Calculated properties

At the r2SCAN level, Na$_2$HgBr$_2$Cl$_2$ (Cmmm) (remark: doubtful: the cell and its end members may not have kept one structure) shows a ΔE$_{mix}$ vs. Cmmm Na$_2$HgBr$_4$ and Cmmm Na$_2$HgCl$_4$ of -13.90 meV atom⁻¹.
At the HSE06 level, Na2HgBr3Cl (Amm2) (remark: doubtful: it includes the strain energy of another functional's geometry) shows a ΔE$_{mix}$ vs. Cmmm Na$_2$HgBr$_4$ and Cmmm Na$_2$HgCl$_4$ of 3.250 meV atom⁻¹.